With HSE06, we obtain for tetragonal AlRb2F5 in P4/mmm, #123 a computed band gap of 8.33 eV.

With r²SCAN, we obtain for orthorhombic La3CaO4Se3 in Amm2, #38 an E_f of -2.89 eV/atom.

Calculations on tetragonal ZnPt3Y2Si4 in P-4m2, #115 with r²SCAN yield an incompressibility of 151 GPa.

Calculations on orthorhombic AlFeHf in Amm2, #38 with r²SCAN yield a mean atomic volume of 15.7 Å³ per atom.

With r2SCAN+rVV10 shifted to the HSE06 gap, we obtain for orthorhombic AgLaBaS3 in Pnma, #62 an index of refraction for a-polarized light (589 nm) of 2.54, a n (E ∥ b, λ = 589 nm) of 2.59 and a n_c(589 nm) of 2.51.

With r2SCAN+U+rVV10, we obtain for Pb2MnInBr8 in P2/m a computed energy gap including spin-orbit interaction of 0.00 eV.

With r²SCAN, we obtain for Rb2Sr(SeO4)2 in R-3m an effective mass of electrons in the (001) plane of 0.51 mₑ and a m_e*[001] of 0.60 mₑ.

Calculations on monoclinic SnPdS4 in P2/m, #10 with r2SCAN+rVV10 yield an incompressibility of 42 GPa.

Calculations on pyrochlore Ti2Er2O7 with r²SCAN yield an erbium 5d occupation number per atom of 1.1, an occupied Er 5d band center relative to the valence band maximum of -3.05 eV, a titanium 3d occupation number per atom of 1.9, an occupied Ti 3d band center relative to the valence band maximum of -3.27 eV, an oxygen 2p occupation number per atom of 4.9 and an occupied O 2p band center relative to the valence band maximum of -2.30 eV.

Calculations on rhombohedral Y3K3TeS8 in R-3m, #166 with r2SCAN+rVV10 shifted to the HSE06 gap yield a real part of the refractive index at 589 nm with the electric field perpendicular to c of 2.85 and a n_c(589 nm) of 2.42.

With r2SCAN+rVV10, we obtain for NbO2I in Pnma a niobium 4d occupation number per atom of 2.7, an occupied Nb 4d band center relative to the valence band maximum of -4.97 eV, an oxygen 2p occupation number per atom of 4.8, an occupied O 2p band center relative to the valence band maximum of -4.43 eV, an iodine 5p occupation number per atom of 5.2 and an occupied I 5p band center relative to the valence band maximum of -1.93 eV.

Calculations on Sr2Mn(BO3)2 in C2/m with r2SCAN+U yield an elastic constant C44 of 24.8 GPa, an elastic constant C55 of 40.9 GPa, an elastic constant C66 of 65.7 GPa, an elastic constant C15 of 12.3 GPa, an elastic constant C25 of -1.8 GPa and an elastic constant C35 of -0.3 GPa.